* C_i near the SiO2/4H-SiC(11-20) interface, 4.7 Å into the amorphous SiO2 from interface 1, bonded to 2 O + 1 Si at charge +2, bonded to 1 O + 2 Si at charge -2: HSE (remark: one site in one model) net spin moment (charge state -1) 1 μB, length of the C atom's shortest bond, to O (charge state -1) 1.355 Å, intrinsic atomic orbital (IAO) charge of the C atom (charge state -1) -0.47 e, largest Hirshfeld spin of one atom, on C (charge state -1) 0.58 μB